Simulation summary

ZrTiSe2Te2, P substituting for Te (site 4 of 4) in a sheet, 1 in 12
functional: r2SCAN meta-GGA
workfunction: 5.4 eV

MoSiTa(010) surface in Ima2, 12.0 Å film
functional: r2SCAN+SOC
workfunction: 3.9 eV

o-erbium manganite(100) surface, 8.2 Å film
functional: DFT (PBEsol)
remark: doubtful
workfunction: 4.4 eV

Cu2LaMg(10-10) surface in P63/mmc, 4.0 Å film
functional: r2SCAN+SOC
workfunction: 2.9 eV

Ta2MoN3 in Pmc21, (010) surface, 8.9 Å film
functional: HISS
workfunction: 5.0 eV

Ag4AuSn, thin (010)-oriented layer, about 9 Å thick (on the ordered crystal's own axes), with In for the outermost Sn
functional: DFT (PBEsol)
workfunction: 4.3 eV

PdNiP, (100) film, about 14 Å thick (on the ordered crystal's own axes)
functional: optB88-vdW
workfunction: 5.3 eV

CaGa2LaPd4, thin (11-20)-oriented layer, about 9 Å thick, with Ba for the outermost Ca
functional: DFT (PBEsol)
workfunction: 3.2 eV